First-principles data

ordered NiBr0.5Cl1.5 (P1, No. 1) (ordering with P1 symmetry, 36% of pairs unlike) was studied in DFT-r2SCAN (remark: doubtful: the gap is so narrow that the bands may be inverted), where its mean electron mass equals 1.42 m_e.
C6H4ClN3 (P-1, No. 2) was studied in r2SCAN+D3(BJ) (remark: doubtful), where its mean electron mass equals 3.79 m_e.